Calculated properties

Calculations on orthorhombic PbCO$_{3}$ in Pmmn, No. 59 with r2SCAN+rVV10 yield a median optical excitation energy of 7.583 eV.
Calculations on triclinic Pb$_{5}$SiO$_{8}$ in P-1, No. 2 with LAK yield a median optical excitation energy of 5.577 eV.
Calculations on orthorhombic Ag$_{2}$LiCl$_{3}$ in Cmmm, No. 65 with HSE06 yield a median optical excitation energy of 9.975 eV.
Calculations on trigonal HgTe in P3$_{2}$21, No. 154 with HSE06+BSE yield a median optical excitation energy of 3.058 eV.
Calculations on rhombohedral Pb$_{5}$MgSe$_{6}$ in R32, No. 155 with r2SCAN yield a median optical excitation energy of 3.704 eV.
Calculations on SiBr4 in C2/c with rev-vdW-DF2 yield a median optical excitation energy of 8.218 eV.
With MS1, we obtain for trigonal Bi$_{2}$SrO$_{6}$ in P-31m, No. 162 (uniaxial strain ε = +3% along [11-20]) a median optical excitation energy of 6.900 eV, an E(ε) − E(0) of 4.907 meV/atom and a tension-positive uniaxial stress of 3.406 GPa.
Calculations on rhombohedral H$_{4}$GeNCl$_{3}$ in R3, No. 146 with r2SCAN+D3(BJ) yield a median optical excitation energy of 7.763 eV.
Calculations on monoclinic Bi$_{2}$Se$_{3}$ in P2$_{1}$/m, No. 11 with r2SCAN+D4 yield a median optical excitation energy of 3.052 eV.
With PBEsol, we obtain for tetragonal Li$_{2}$O in I4$_{1}$/amd, No. 141 a median optical excitation energy of 6.264 eV.
Calculations on orthorhombic Cs$_{3}$H$_{2}$F in Cmcm, No. 63 with r2SCAN yield a median optical excitation energy of 9.878 eV.
With PBEsol, we obtain for rhombohedral NiPtTi$_{2}$Si$_{2}$ in R3m, No. 160 (uniaxial strain ε = +2.4% along [11-20]) a median optical excitation energy of 2.626 eV, an E(ε) − E(0) of 5.688 meV/atom and a tension-positive uniaxial stress of 5.145 GPa.
With r2SCAN, we obtain for Zn5CuSiO8 in Immm a median optical excitation energy of 7.347 eV.
Calculations on calcite-type GaBO$_{3}$ with MGGAC yield a median optical excitation energy of 12.96 eV.
Calculations on orthorhombic SnBaO$_{2}$ in Pmmn, No. 59 with mBEEF yield a median optical excitation energy of 5.889 eV.
Calculations on trigonal KCsTeF$_{6}$ in P312, No. 149 with PBEsol yield a median optical excitation energy of 8.435 eV.